Calculated properties

RPBE//rev-vdW-DF2 run on COH* dissociation to CO* + H* at the (110) surface of molybdenum finished: activation barrier from the adsorbed reactant = 0.98 eV